Q: What does PBEsol give for NaTc3Rh3P4 (P-6m2)?
A: The crystallographic density Dx is 8.22 g/cm³ and the total density of states (TDOS) at EF is 0.45 per eV per atom.

Task: estimate the PBEsol result for Hf2NbMo2C4 (#12).
Answer: calculated band gap 0.00 eV

Task: estimate the r2SCAN+rVV10 result for a (001)-oriented surface of KPdAs (#129).
Answer: specific surface energy 0.23 J m⁻²

Q: What does r²SCAN give for PdAc2O4 (#139)?
A: The ΔHf is -2.77 eV atom⁻¹.

Q: What does a learned potential, on slabs that it relaxed and DFT didn't give for NdNi2As2 (#139) (face: (0 0 1))?
A: The area-weighted surface energy of the Wulff shape (MLIP-relaxed slabs, no DFT relaxation) is 1.09 J m⁻², the surface area share of the dominant form in the equilibrium morphology (slabs relaxed by ML potential, not DFT) is 76 %, the Wulff shape flatness (MLIP-relaxed slabs, no DFT relaxation) is 1.54, the elongation of the Wulff construction from slabs optimized with a machine learning interatomic potential but not with DFT is 1, the Wulff shape sphericity (MLIP-relaxed slabs, no DFT relaxation) is 0.87 and the A({001})/A_total in the Wulff construction (slabs relaxed by MLIP only, not DFT) is 0.0 %.

Task: estimate the PET-MAD, by classical dynamics result for Li2SO4 (#121) (element: Li, temperature: 600, vacancies: 2).
Answer: log₁₀ of the lithium self-diffusion coefficient (or its upper limit) from molecular dynamics with a universal machine-learning potential at 600 K with 2% of Li sites vacant -6.52 cm²/s and log σ_ion (or upper bound) for Li from uMLIP MD at T = 600 K and 2% Li-site vacancy concentration -1.54 S/cm

Task: estimate the the Bethe-Salpeter equation (on r2SCAN's bands, from HSE06's gap) result for KLuSnO4 (#62) (gap: HSE06).
Answer: energy of the lowest optically active exciton (with Eg from HSE06) 3.47 eV

Q: What does r2SCAN+rVV10 give for RaWS4 (I-4)?
A: The total magnetic moment per atom is 0.00 μ_B/atom.

Task: estimate the r2SCAN+rVV10 result for CsAg (#166).
Answer: crystallographic density Dx 3.98 g/cm³, atomization energy per atom 1.90 eV atom⁻¹ and total density of states (TDOS) at EF 0.247 per eV per atom

Task: estimate the DFT code (PBE) result for Cu3Pt/Cu(111) at −2% strain, 150 °C.
Answer: energy of the most favorable exchange with the second layer 0.21 eV, E_ads,CO -1.28 eV and stretching frequency ν(C–O) for top-site CO 2047 1/cm

Q: What does r2SCAN+rVV10 give for the (010) surface of CrSiO5 (Cmc21) (no spin)?
A: The ionisation energy is 9.06 eV.

Task: estimate the HSE06 defect energies in mass action result for aluminum-doped 4H-SiC with a doping concentration of 10^18.8 cm⁻³, grown at 1950 °C, an anion share of 0.9 and a hydrogen pressure of 10^−1 bar (remark: hydrogen from H2 or its compound with the anion, whichever gives it the lower chemical potential).
Answer: log10 of the free hole concentration p in cm⁻³ 17.65, decimal logarithm of the compensation charge density in cm⁻³ 14.09 and supersaturation of the dopant -0.976 eV

Q: What does r²SCAN give for a (010)-oriented surface of CrB-type WB?
A: The work function is 4.56 eV.

Task: estimate the r²SCAN result for PbTiO4 (P21/c).
Answer: total magnetic moment per atom 0.00 μ_B/atom

Task: estimate the VASP (PBEsol with hybrid band edges) result for GaAs grown in a hydrogen ambient (10^−1 bar, 550 °C, anion share 0.6) with Zn at a doping level of 10^18.3 cm⁻³ and given a post-growth anneal at 475 °C (remark: in holes, at the solubility limit).
Answer: log10 of the maximum achievable doping in cm⁻³ 19.48

Q: What does r²SCAN give for a (121)-oriented surface of W2NiB2 (#71) (no spin)?
A: The work function is 4.63 eV.

Task: estimate the r2SCAN+U result for Bi2MnO6 (P42/mnm).
Answer: largest atomic magnetic moment 3.66 μ_B, saturation magnetization 0.00 T, unsigned degree of spin polarisation at EF 0.0 % and magnetic energy difference ΔE = E_other − EFM (lowest-energy other order) -73 meV per magnetic atom

Task: estimate the r²SCAN result for Nb10Ge7 (#162).
Answer: ΔHf -0.52 eV atom⁻¹

Q: What does VASP (PBEsol with hybrid band edges) give for Ge_(1−x)Si_x (x = 15%) doped with 10^19.8 cm⁻³ Ga and grown at 575 °C?
A: The log10 of the free hole concentration p in cm⁻³ is 19.80 and the supersaturation of the dopant is -0.180 eV.

Task: estimate the r²SCAN result for TbCo2In (#51).
Answer: ΔHf -0.30 eV atom⁻¹

Q: What does HSE06 give for Rb2SeF6 (Fm-3m)?
A: The calculated band gap is 5.63 eV.

Task: estimate the PBE result for LiLaGe (#189).
Answer: ΔHf -0.69 eV atom⁻¹

Q: What does r2SCAN+rVV10 give for a (100)-oriented surface of BaIn2SiTe6 (#97)?
A: The specific surface energy is 0.26 J m⁻².

Task: estimate the DFT code (PBEsol) result for the Ru(0001) surface with 1 Cu, 1 O and 1 H atoms added (configuration 452065).
Answer: energy relative to the initial configuration -2.06 eV